Formula; Space group; Case; Theory; Remark; Result; experiment
Ta4Fe2NiPdSn4; I-4, tetragonal; -; r2SCAN+rVV10; -; electron band mass 0.85 m_e; -
Eu2Ta2O7; Cmcm, orthorhombic; -; PBE+U; -; enthalpy of formation -3.48 eV atom⁻¹; -
Rb3NaAu2Sb2; Pm, monoclinic; -; GGA-PBEsol; -; "polycrystalline transverse sound velocity 1.072 km/s; θD from elastic constants 111.0 K"; -
Ti2RuNiP2; I-42d, tetragonal; -; r²SCAN; -; electron band mass 1.14 m_e; -
ThBi; R-3m, rhombohedral; uniaxially strained by +2% along [0001]; GGA-PBEsol; -; cell volume per atom 30.0 Å^3/atom; -
Sc5In4Tl; P4/mmm, tetragonal; -; r²SCAN; -; calculated band gap 0.00 eV; -
vacancy-ordered double perovskite Rb2PtCl6; Fm-3m, cubic; under biaxial strain of -0.5% in the (001) plane; r²SCAN; doubtful; directional harmonic mean hole mass ⟨1/mh*⟩⁻¹ 2.720 m_e; -
β-MoB; -; uniaxially strained by -1.6% along [010]; PBEsol+DMFT; -; "largest long-lived d-shell local moment in the paramagnetic state 0.072 μB; maximum instantaneous local moment of a d shell 1.716 μB; mass enhancement factor 1.086"; -
InGa7Se5S3; P3m1, trigonal; under biaxial strain of -3% in the (0001) plane; PET-MAD-S 1.6+D3(BJ) (machine-learned potential); -; "strain energy Es 18.14 meV per atom; average in-plane stress (tensile positive) -4.316 GPa"; -
CrS; P63/mmc, hexagonal; -; LDA; "not the ground state; doubtful: it relaxed to a cell whose proportions differ from the given one's by over 8%"; "average DOS within approximately ±0.2 eV of the Fermi level 1.255 states/eV per atom; avg. Fermi velocity vF 2.744 10⁵ m/s; highest spin moment of any atom 0.000 μB"; CrS (monoclinic, C2/c): ordered moment = 3.4 μB (for Cr, neutron diffraction)
orthorhombic CsPbBr3; Pnma, orthorhombic; under biaxial strain of -1.5% in the (010) plane; r²SCAN; -; "lattice parameter a 9.703 Å; b 4.671 Å; c-axis lattice parameter 16.69 Å; theoretical density 5.092 g/cm^3; average nearest-neighbor distance 3.111 Å; shortest Pb–X distance (X in the first shell) 2.858 Å"; "CsPbBr3 (perovskite, Pnma): a = 5.874 Å (on the paper's own axes); unstrained CsPbBr3 (orthorhombic, Pnma): density = 4.86 g/cm³"
RuIrNi3Al5; P-1, triclinic; P-1 site ordering, fraction of unlike pairs = 67%; HSE; doubtful: it includes the strain energy of another functional's geometry; total energy with respect to the Cm-ordered phase 1.998 meV per atom; -
Co3BiO8; R-3m; at 20 GPa; GGA-PBEsol; -; cell volume per atom 10.0 Å^3/atom; -
Ti2MnCdC; P4/mmm, tetragonal; -; r²SCAN; doubtful: a missing or small moment may come from starting with too little spin, or none; average DOS within approximately ±0.4 eV of the Fermi level 0.698 states/eV per atom; -
SnSi7; I-42m, tetragonal; with the lattice vectors of GeSi7; GFN1-xTB (tight binding); without LO-TO splitting; highest-frequency Γ mode without LO–TO splitting 495 1/cm; -
Ba5Zn6; P-6m2; -; r²SCAN; -; "average DOS within approximately ±0.4 eV of the Fermi level 0.809 states/eV per atom; Voigt–Reuss–Hill shear modulus 10.40 GPa; Hill Young's modulus EH 27.15 GPa; elastic tensor component C11 35.69 GPa; elastic tensor component C12 18.44 GPa; elastic tensor component C13 15.85 GPa"; -